Relaxed structures from a DFT study of these cases:
- an O vacancy with added 2 H near the interface of amorphous ZrO2 on amorphous Al2O3
- an O vacancy near the interface of amorphous ZrO2 on amorphous Al2O3

They can include metastable forms and reference structures, such as a clean host or a free molecule. Learned potentials proposed many of the starting structures, and made any amorphous part.

A periodic cell (Al52H2O157Zr40, charge +4), relaxed in r2SCAN:
251
Lattice="11 0 0 0 11 0 0 0 23.5601" pbc="T T T"
O 0.676 4.537 0.115
Zr 10.986 6.574 0.16
Zr 1.082 9.49 0.318
Zr 4.576 2.269 0.441
O 2.292 0.154 0.544
O 9.574 3.113 0.518
O 3.794 5.386 0.508
O 6.951 7.2 0.556
Zr 8.089 1.798 0.789
O 9.904 8.241 0.971
Zr 7.922 8.896 0.989
Zr 4.393 10.01 1.069
O 1.369 7.64 1.445
O 8.498 10.923 1.4
O 4.281 7.756 1.459
O 0.803 1.924 1.634
O 7.422 4.944 1.572
O 6.216 9.792 1.77
Zr 5.378 5.761 1.893
O 4.282 1.046 2.008
O 4.978 3.646 2.043
Zr 10.972 3.785 2.121
O 10.158 5.795 2.078
O 0.586 9.959 2.279
O 6.942 1.611 2.589
Zr 2.013 0.599 2.749
O 3.204 9.822 2.755
Zr 10.616 8.167 2.91
O 1.656 4.276 2.967
O 8.45 8.936 3.075
Zr 8.341 5.338 3.333
Zr 2.952 7.869 3.28
O 3.931 6.101 3.387
O 6.653 6.651 3.393
Zr 7.405 10.756 3.371
Zr 5.183 2.322 3.587
O 9.527 3.589 3.6
O 1.18 7.054 3.935
O 3.283 1.576 4.128
O 9.025 0.687 4.235
O 6.99 3.915 4.207
O 9.418 6.975 4.331
O 0.979 0.732 4.499
Zr 2.707 4.824 4.511
O 6.052 9.574 4.466
O 4.451 3.837 4.728
O 10.954 9.037 4.822
Zr 7.472 7.922 4.855
Zr 8.369 2.498 5.018
O 6.478 1.478 5.204
O 3.423 8.233 5.282
Zr 10.396 10.82 5.498
O 1.729 3.338 5.612
O 7.564 5.99 5.743
Zr 0.087 7.133 5.743
O 8.528 9.548 5.715
Zr 2.377 1.4 5.968
Zr 5.925 4.684 5.951
O 1.692 5.823 6.051
Zr 4.813 9.429 6.133
O 4.213 0.398 6.325
O 10.07 1.97 6.279
O 10.229 5.362 6.422
O 4.266 5.822 6.465
O 6.471 8.273 6.644
O 7.753 3.494 6.72
O 1.434 10.813 6.808
O 4.926 3.198 7.182
Zr 0.733 4.136 7.185
O 1.031 8.041 7.321
Zr 5.846 1.354 7.384
Zr 2.949 6.907 7.415
O 7.85 0.723 7.637
Zr 8.486 5.316 7.573
Zr 7.913 9.495 7.633
O 10.021 10.416 7.559
O 1.626 2.348 7.927
O 9.009 7.515 7.888
O 6.431 5.314 8.025
O 3.69 8.742 7.979
O 5.876 10.289 7.982
Zr 9.583 1.569 8.219
O 10.04 3.727 8.424
Zr 0.818 9.813 8.367
O 1.529 5.579 8.512
O 4.059 0.969 8.986
Zr 5.114 4.183 8.959
O 6.224 2.414 9.221
O 3.93 6.168 9.403
O 0.072 0.709 9.51
Zr 4.375 9.988 9.5
O 8.65 5.583 9.622
O 8.659 9.476 9.649
O 3.22 3.657 9.707
Zr 2.244 1.707 9.77
Zr 9.532 7.448 9.91
O 2.22 10.427 9.89
O 8.985 2.141 10.114
O 0.422 8.444 10.062
O 5.954 8.439 10.148
Zr 2.122 5.198 10.363
O 0.886 3.607 10.626
Zr 9.645 4.034 10.578
O 5.754 10.855 10.884
Zr 5.608 1.843 11.048
O 5.569 4.112 11.035
O 10.766 5.98 11.04
Zr 4.762 7.102 10.999
O 3.57 8.721 11.154
Zr 7.393 9.649 11.205
Zr 10.193 0.888 11.406
O 3.684 1.747 11.455
O 8.489 7.782 11.578
Zr 1.55 9.142 11.577
O 1.291 1.395 11.802
O 8.247 0.389 11.968
O 3.093 6.141 12.032
O 8.336 4.421 12.158
O 10.204 2.723 12.28
Al 6.625 4.628 12.288
O 6.226 6.415 12.325
O 10.949 10.122 12.296
Al 0.907 3.152 12.391
Al 10.759 6.227 12.801
Al 2.79 1.266 12.908
O 6.49 2.188 12.89
O 0.992 7.544 13.047
Al 7.637 7.301 13.12
O 7.099 9.059 13.146
O 0.763 4.809 13.2
O 2.185 10.5 13.368
Al 8.16 1.366 13.518
O 2.21 2.871 13.598
H 5.089 5.864 13.662
O 9.155 6.284 13.683
Al 2.536 6.732 13.667
O 4.296 0.666 13.777
O 9.845 0.702 13.935
Al 0.391 10.746 14.027
O 6.674 4.541 14.08
O 3.528 8.182 14.087
Al 8.475 4.544 14.181
Al 5.662 1.564 14.36
H 0.425 8.505 14.371
Al 3.658 10.046 14.432
O 8.683 2.813 14.476
O 4.57 5.821 14.492
O 7.048 0.485 14.69
Al 6.912 9.709 14.765
Al 1.557 4.112 14.852
O 6.818 7.314 14.887
O 0.286 9.217 15.049
Al 10.231 2.106 15.147
Al 4.935 7.62 15.132
O 0.843 1.107 15.192
O 2.096 5.852 15.193
O 5.24 9.457 15.265
Al 5.52 4.519 15.391
O 10.846 3.842 15.473
O 5.255 2.74 15.642
O 8.282 9.236 15.808
O 8.433 5.219 15.974
O 3.167 10.859 15.957
Al 8.2 7.312 16.09
O 2.398 3.204 16.177
Al 2.215 1.367 16.253
O 9.97 7.11 16.367
O 9.561 1.258 16.55
Al 10.243 5.199 16.612
O 4.289 7.253 16.729
Al 0.075 8.438 16.694
Al 9.04 10.534 16.721
Al 2.329 6.288 16.97
O 5.845 4.931 17.079
O 1.644 7.935 17.349
Al 5.505 2.368 17.447
Al 4.199 10.407 17.351
O 0.735 5.54 17.487
O 7.217 2.913 17.599
Al 7.638 4.733 17.551
O 7.315 7.164 17.633
O 10.393 9.83 17.606
O 5.343 0.684 17.758
Al 8.515 1.787 17.831
O 7.92 0.111 17.924
O 2.529 1.552 17.95
Al 5.551 7.591 17.934
Al 2.534 3.406 17.978
O 9.555 4.425 18.117
O 3.178 5.186 18.08
O 5.391 9.305 18.101
O 2.828 10.117 18.445
O 4.381 3.173 18.595
Al 4.873 4.976 18.67
Al 2.053 8.661 18.915
Al 6.619 10.384 18.855
O 1.12 3.563 19.086
Al 0.146 5.071 19.188
O 7.572 5.173 19.284
O 5.262 6.607 19.328
O 9.152 2.124 19.388
Al 7.925 7.046 19.439
Al 10.625 10.438 19.352
Al 2.581 0.559 19.514
O 9.65 6.961 19.618
O 7.473 8.939 19.589
O 0.761 0.7 19.703
Al 8.771 3.909 19.833
O 0.552 9.013 19.76
O 1.053 6.289 20.174
O 2.967 7.965 20.209
O 6.604 0.487 20.32
Al 0.866 2.374 20.382
O 2.632 2.06 20.501
O 5.253 4.461 20.459
O 9.369 10.78 20.516
Al 3.871 3.258 20.644
Al 10.914 7.597 20.596
Al 8.2 1.302 20.72
O 10.252 4.277 20.732
O 3.664 10.69 20.778
Al 2.612 6.352 21.036
O 7.766 3.068 21.054
Al 5.704 6.111 21.148
O 7.208 7.052 21.147
Al 7.156 8.796 21.316
O 2.877 4.579 21.364
Al 3.899 8.938 21.39
Al 5.192 0.34 21.487
O 4.964 2.268 21.643
O 5.579 9.425 21.698
Al 6.31 3.481 21.854
O 4.314 6.979 21.908
O 0.358 2.426 22.099
O 0.052 8.109 22.292
Al 9.475 10.62 22.275
O 8.439 1.025 22.475
O 6.367 5.1 22.548
O 8.306 9.317 22.548
Al 10.292 3.878 22.552
O 1.958 6.428 22.748
O 9.358 5.525 22.919
O 0.019 10.963 23.012
Al 2.446 4.569 23.145
O 3.092 8.917 23.07
O 5.05 0.374 23.261
O 2.699 2.793 23.444
Al 1.218 1.538 23.457
O 6.525 2.723 23.511
Al 7.7 5.709 23.513
Al 3.454 7.112 23.543

A periodic cell (Al52H2O157Zr40, charge +4), relaxed in r2SCAN:
251
Lattice="11 0 0 0 11 0 0 0 23.5601" pbc="T T T"
O 0.696 4.514 0.11
Zr 0.004 6.552 0.153
Zr 1.119 9.466 0.3
Zr 4.603 2.222 0.428
O 2.323 0.133 0.547
O 9.598 3.09 0.514
O 3.795 5.375 0.529
O 6.969 7.217 0.504
Zr 8.12 1.77 0.794
O 9.931 8.22 0.975
Zr 7.945 8.89 1.021
Zr 4.421 9.982 1.082
O 1.411 7.628 1.43
O 8.529 10.909 1.427
O 7.436 4.961 1.547
O 4.301 7.74 1.464
O 0.83 1.909 1.634
O 6.242 9.785 1.792
Zr 5.389 5.732 1.88
O 4.308 1.016 2.007
O 4.995 3.62 2.034
Zr 10.994 3.772 2.114
O 10.182 5.778 2.071
O 0.615 9.947 2.273
O 6.962 1.595 2.597
Zr 2.031 0.581 2.746
O 3.229 9.802 2.777
Zr 10.639 8.184 2.904
O 1.673 4.278 2.965
O 8.473 8.937 3.089
Zr 8.364 5.345 3.301
Zr 2.972 7.851 3.275
O 3.957 6.085 3.397
O 6.678 6.664 3.368
Zr 7.435 10.755 3.409
Zr 5.199 2.299 3.578
O 9.543 3.595 3.593
O 1.181 7.095 3.924
O 3.287 1.57 4.117
O 9.059 0.727 4.225
O 7.008 3.932 4.197
O 9.421 6.976 4.322
O 0.992 0.725 4.499
Zr 2.736 4.797 4.51
O 6.036 9.562 4.456
O 4.473 3.806 4.731
Zr 7.471 7.92 4.848
O 10.927 9.052 4.834
Zr 8.379 2.523 5.017
O 6.5 1.479 5.206
O 3.422 8.197 5.322
Zr 10.397 10.841 5.5
O 1.74 3.326 5.609
Zr 0.077 7.14 5.73
O 8.484 9.616 5.682
O 7.547 6.014 5.75
Zr 5.935 4.674 5.949
Zr 2.384 1.395 5.963
O 1.677 5.821 6.003
Zr 4.819 9.439 6.13
O 4.226 0.408 6.303
O 10.079 2.015 6.292
O 10.208 5.377 6.405
O 4.254 5.793 6.449
O 6.473 8.291 6.644
O 7.749 3.52 6.719
O 1.426 10.828 6.819
Zr 0.698 4.134 7.145
O 4.936 3.204 7.197
Zr 2.951 6.938 7.34
O 1.028 8.054 7.301
Zr 5.838 1.366 7.4
Zr 8.475 5.355 7.575
Zr 7.9 9.529 7.62
O 10.001 10.431 7.558
O 7.844 0.759 7.656
O 1.569 2.362 7.934
O 9.006 7.559 7.873
O 6.424 5.326 8.022
O 3.691 8.746 7.978
O 5.864 10.302 7.986
Zr 9.579 1.609 8.235
O 10.01 3.781 8.43
O 1.523 5.589 8.449
Zr 0.784 9.814 8.364
O 3.989 0.956 8.932
Zr 5.131 4.194 8.979
O 6.186 2.412 9.265
O 3.936 6.174 9.436
O 0.036 0.725 9.529
Zr 4.345 10 9.498
O 8.599 5.646 9.624
Zr 2.224 1.702 9.749
O 3.218 3.644 9.662
O 8.582 9.498 9.655
Zr 9.478 7.511 9.92
O 2.187 10.435 9.893
O 0.376 8.473 10.046
O 8.968 2.19 10.12
O 5.909 8.456 10.168
Zr 2.153 5.204 10.261
O 0.869 3.682 10.629
Zr 9.594 4.096 10.587
O 5.699 10.887 10.881
O 10.687 6.061 11.047
Zr 4.744 7.139 11.038
Zr 5.601 1.884 11.127
O 5.529 4.153 11.072
O 3.517 8.713 11.157
Zr 7.343 9.698 11.238
Zr 10.142 0.935 11.435
O 3.664 1.753 11.468
Zr 1.517 9.192 11.569
O 8.533 7.883 11.668
O 1.267 1.44 11.799
O 8.176 0.449 11.962
O 8.277 4.455 12.14
O 2.916 6.08 12.122
O 10.177 2.797 12.29
Al 0.875 3.146 12.346
Al 6.567 4.76 12.31
O 6.258 6.528 12.262
O 10.91 10.176 12.253
H 1.491 5.325 12.764
Al 10.566 6.401 12.774
Al 2.751 1.297 12.928
O 6.434 2.192 12.958
O 0.666 4.921 13.131
O 0.795 7.674 13.106
Al 7.581 7.38 13.168
O 6.993 9.128 13.181
O 2.162 10.505 13.305
Al 8.092 1.393 13.548
O 2.165 2.988 13.564
O 9.061 6.312 13.714
O 4.215 0.717 13.867
O 9.809 0.741 13.89
Al 2.984 6.563 13.88
H 0.538 8.277 13.943
Al 0.337 10.713 14.043
O 6.65 4.643 14.072
O 3.575 8.223 14.095
Al 8.412 4.569 14.201
Al 3.587 10.049 14.438
Al 5.603 1.594 14.451
O 8.647 2.841 14.482
O 4.498 5.934 14.594
O 7.014 0.517 14.728
Al 6.875 9.75 14.834
O 6.823 7.38 14.933
Al 1.567 4.033 14.968
O 0.24 9.243 15.003
O 0.836 1.151 15.129
Al 10.203 2.116 15.118
O 2.035 5.787 15.21
Al 4.979 7.633 15.198
Al 5.456 4.669 15.344
O 10.831 3.858 15.425
O 5.2 9.523 15.395
O 5.2 2.901 15.572
O 8.282 9.254 15.816
O 8.422 5.232 15.984
O 3.006 10.72 15.963
Al 8.221 7.341 16.124
O 2.394 3.119 16.217
Al 2.172 1.264 16.29
O 9.987 7.109 16.374
O 9.544 1.258 16.526
Al 10.214 5.204 16.617
Al 0.113 8.475 16.576
Al 9.09 10.524 16.716
O 4.349 7.397 16.824
Al 2.242 6.238 17.004
O 5.848 4.965 17.078
Al 4.309 10.303 17.2
O 5.237 0.759 17.295
Al 5.455 2.427 17.331
O 1.639 7.904 17.32
Al 7.625 4.692 17.536
O 0.701 5.482 17.511
O 7.186 2.895 17.561
O 10.425 9.82 17.613
O 7.365 7.19 17.686
Al 8.471 1.761 17.807
O 7.938 0.065 17.928
O 2.461 1.503 17.979
Al 2.529 3.348 18.011
Al 5.614 7.639 18.012
O 9.535 4.363 18.092
O 3.174 5.171 18.061
O 5.537 9.375 18.198
O 2.968 10.06 18.426
O 4.37 3.158 18.581
Al 4.874 4.983 18.647
Al 2.113 8.639 18.868
Al 6.847 10.229 18.994
O 1.124 3.541 19.126
Al 0.121 5.053 19.225
O 7.585 5.132 19.276
O 9.126 2.09 19.361
O 5.289 6.597 19.363
Al 10.668 10.394 19.351
Al 2.642 0.491 19.495
Al 8.004 6.952 19.472
O 9.734 6.818 19.631
O 7.653 8.828 19.707
O 0.6 8.964 19.733
O 0.818 0.626 19.755
Al 8.777 3.862 19.814
O 1.103 6.232 20.186
O 2.993 7.929 20.196
O 6.646 0.45 20.309
Al 0.934 2.31 20.389
O 5.293 4.422 20.437
O 2.694 2.012 20.486
O 9.406 10.764 20.512
Al 3.919 3.221 20.623
Al 10.982 7.553 20.582
Al 8.234 1.285 20.727
O 10.234 4.25 20.737
O 3.697 10.645 20.797
Al 2.654 6.317 21.032
O 7.798 3.042 21.076
Al 5.712 6.058 21.153
O 7.264 6.937 21.196
O 2.935 4.543 21.371
Al 7.21 8.671 21.412
Al 3.934 8.895 21.376
Al 5.231 0.289 21.477
O 5.004 2.224 21.637
O 5.633 9.365 21.661
Al 6.335 3.442 21.863
O 4.337 6.951 21.917
O 0.395 2.406 22.093
O 0.079 8.089 22.281
Al 9.511 10.592 22.269
O 8.465 0.989 22.482
Al 10.308 3.853 22.541
O 6.335 5.051 22.579
O 8.354 9.289 22.582
O 1.978 6.398 22.739
O 9.376 5.509 22.922
O 0.048 10.945 23.016
Al 2.47 4.543 23.141
O 3.123 8.894 23.065
O 5.085 0.321 23.254
O 2.729 2.768 23.447
Al 1.244 1.518 23.457
O 6.549 2.68 23.519
Al 7.702 5.716 23.469
Al 3.457 7.095 23.551

A periodic cell (Al52H2O157Zr40, charge +4), relaxed in r2SCAN:
251
Lattice="11 0 0 0 11 0 0 0 23.5601" pbc="T T T"
O 0.699 4.513 0.121
Zr 0.005 6.541 0.184
Zr 1.114 9.47 0.296
Zr 4.604 2.226 0.413
O 2.321 0.132 0.536
O 9.597 3.083 0.527
O 3.815 5.374 0.525
O 6.941 7.195 0.523
Zr 8.103 1.779 0.798
O 9.881 8.176 1.009
Zr 7.92 8.876 1.032
Zr 4.416 9.993 1.072
O 1.377 7.645 1.449
O 8.518 10.902 1.405
O 4.295 7.742 1.47
O 0.843 1.904 1.644
O 7.444 4.951 1.556
O 6.225 9.784 1.814
Zr 5.402 5.734 1.881
O 4.294 1.02 1.994
O 4.997 3.614 2.03
Zr 0.001 3.76 2.127
O 10.187 5.745 2.085
O 0.601 9.964 2.27
O 6.959 1.585 2.592
Zr 2.037 0.576 2.753
O 3.221 9.799 2.769
Zr 10.651 8.2 2.911
O 1.675 4.256 2.999
O 8.465 8.95 3.106
Zr 8.377 5.338 3.314
Zr 2.988 7.851 3.291
O 3.966 6.082 3.4
O 6.688 6.661 3.375
Zr 7.432 10.754 3.421
Zr 5.206 2.29 3.564
O 9.557 3.584 3.609
O 1.197 7.096 3.931
O 3.325 1.517 4.141
O 9.075 0.707 4.234
O 7.024 3.907 4.186
O 9.44 6.983 4.32
O 1.012 0.713 4.519
Zr 2.756 4.795 4.526
O 6.048 9.563 4.487
O 4.491 3.795 4.709
O 10.957 9.046 4.849
Zr 7.49 7.92 4.855
Zr 8.406 2.507 5.024
O 6.528 1.446 5.2
O 3.447 8.195 5.337
Zr 10.415 10.825 5.517
O 1.804 3.307 5.652
O 7.583 5.995 5.719
Zr 0.088 7.127 5.735
O 8.518 9.596 5.703
Zr 5.959 4.67 5.912
Zr 2.412 1.366 5.978
O 1.68 5.808 6.008
Zr 4.84 9.424 6.165
O 10.108 2.008 6.3
O 4.253 0.397 6.371
O 10.222 5.35 6.393
O 4.249 5.76 6.422
O 7.75 3.507 6.709
O 6.494 8.279 6.663
O 1.474 10.795 6.848
O 4.976 3.175 7.154
Zr 0.704 4.106 7.15
Zr 2.964 6.908 7.347
O 1.048 8.021 7.321
Zr 5.908 1.359 7.382
Zr 8.494 5.333 7.566
Zr 7.933 9.514 7.637
O 10.051 10.408 7.58
O 7.904 0.747 7.654
O 9.03 7.537 7.871
O 1.532 2.309 7.973
O 6.437 5.346 7.97
O 3.708 8.722 8.012
O 5.898 10.302 8.028
Zr 9.659 1.57 8.255
O 10.016 3.767 8.437
O 1.526 5.549 8.45
Zr 0.84 9.773 8.394
Zr 5.154 4.195 8.912
O 4.07 0.96 9.075
O 6.233 2.429 9.244
O 3.946 6.145 9.351
Zr 4.374 9.969 9.54
O 0.089 0.654 9.58
O 3.265 3.576 9.588
O 8.58 5.623 9.614
O 8.584 9.483 9.661
Zr 2.209 1.648 9.789
Zr 9.481 7.478 9.925
O 2.257 10.36 9.936
O 9.026 2.145 10.119
O 0.364 8.457 10.083
Zr 2.218 5.113 10.233
O 5.892 8.443 10.176
O 0.927 3.612 10.636
Zr 9.586 4.091 10.598
Zr 5.493 1.867 11.031
O 5.498 4.236 11.001
Zr 4.805 7.011 10.99
O 5.666 10.866 10.981
O 10.653 6.018 11.065
Zr 7.347 9.686 11.249
O 3.572 8.615 11.383
Zr 10.139 0.908 11.47
O 3.583 1.795 11.514
O 8.521 7.879 11.646
Zr 1.457 9.103 11.672
O 1.223 1.382 11.87
O 8.166 0.444 11.956
O 3.031 5.946 12.048
O 8.254 4.431 12.127
O 6.293 6.495 12.244
O 10.171 2.813 12.278
Al 6.544 4.693 12.303
Al 0.874 3.118 12.359
O 10.875 10.098 12.352
H 1.541 5.222 12.687
Al 10.691 6.416 12.795
O 6.389 2.27 12.853
H 3.729 8.473 12.884
Al 2.696 1.305 12.986
O 1.114 7.504 13.005
O 0.717 4.889 13.119
Al 7.619 7.356 13.156
O 7.034 9.11 13.188
O 2.142 10.482 13.412
Al 8.079 1.457 13.494
O 2.175 3.003 13.571
O 9.132 6.31 13.68
O 9.808 0.819 13.831
Al 2.797 6.576 13.775
O 4.189 0.785 13.888
O 3.601 8.271 13.893
O 6.629 4.656 14.069
Al 0.281 10.735 14.1
Al 8.406 4.606 14.194
Al 5.592 1.696 14.374
O 8.623 2.876 14.468
O 4.417 5.987 14.522
Al 3.62 10.174 14.504
O 6.975 0.591 14.648
Al 6.874 9.833 14.801
O 6.832 7.292 14.896
Al 1.563 4.049 14.966
O 0.866 1.232 15.073
Al 10.197 2.166 15.089
Al 5.035 7.61 15.132
O 2.003 5.814 15.217
Al 5.401 4.725 15.308
O 5.19 9.503 15.252
O 10.823 3.898 15.407
O 10.8 9.679 15.408
O 5.164 2.946 15.538
O 8.194 9.252 15.814
O 8.426 5.24 15.969
O 3.002 10.751 16.027
Al 8.196 7.39 16.115
O 2.38 3.151 16.233
Al 2.137 1.309 16.308
O 9.963 7.134 16.375
O 9.618 1.262 16.492
Al 10.202 5.231 16.611
Al 9.295 10.463 16.571
O 4.353 7.433 16.745
Al 0.043 8.501 16.707
O 5.828 4.968 17.05
Al 2.217 6.267 17
O 5.229 0.799 17.315
Al 5.457 2.47 17.298
O 1.623 7.946 17.34
Al 4.246 10.39 17.325
O 7.204 2.887 17.496
Al 7.616 4.685 17.5
O 0.681 5.53 17.517
Al 8.468 1.699 17.736
O 7.338 7.205 17.668
O 7.978 0.017 17.787
O 10.325 9.734 17.827
O 2.438 1.524 17.999
Al 2.526 3.378 18.021
O 3.167 5.21 18.049
Al 5.591 7.665 17.977
O 9.544 4.383 18.088
O 5.508 9.403 18.18
O 2.909 10.091 18.487
O 4.363 3.185 18.564
Al 4.868 5.006 18.634
Al 2.075 8.655 18.919
Al 6.894 10.243 18.901
O 1.123 3.583 19.124
Al 0.096 5.083 19.224
O 7.574 5.13 19.242
O 9.084 2.067 19.311
O 5.279 6.621 19.333
Al 7.995 6.961 19.443
Al 10.639 10.4 19.448
Al 2.59 0.528 19.546
O 9.731 6.817 19.638
O 7.657 8.844 19.671
O 0.776 0.668 19.793
Al 8.769 3.842 19.772
O 0.616 8.992 19.856
O 1.087 6.243 20.213
O 3.002 7.928 20.198
O 6.644 0.443 20.251
Al 0.899 2.369 20.4
O 5.282 4.445 20.425
O 2.666 2.053 20.502
Al 3.916 3.24 20.622
Al 10.96 7.554 20.626
O 9.371 10.781 20.576
Al 8.213 1.285 20.707
O 10.229 4.209 20.725
O 3.676 10.671 20.819
O 7.79 3.043 21.047
Al 2.649 6.326 21.044
Al 5.716 6.076 21.135
O 7.258 6.963 21.163
O 2.933 4.557 21.38
Al 7.21 8.701 21.372
Al 3.93 8.911 21.375
Al 5.242 0.292 21.453
O 5.009 2.231 21.617
O 5.629 9.38 21.641
Al 6.339 3.453 21.848
O 4.345 6.958 21.914
O 0.386 2.412 22.116
O 0.061 8.077 22.327
Al 9.458 10.62 22.332
O 8.4 1.01 22.486
Al 10.297 3.852 22.55
O 6.355 5.064 22.554
O 8.325 9.285 22.596
O 1.987 6.407 22.761
O 9.376 5.502 22.922
O 0.018 10.948 23.046
Al 2.473 4.55 23.149
O 3.126 8.895 23.066
O 5.1 0.327 23.243
O 2.729 2.773 23.448
Al 1.243 1.523 23.464
O 6.543 2.708 23.515
Al 7.704 5.708 23.479
Al 3.484 7.095 23.544
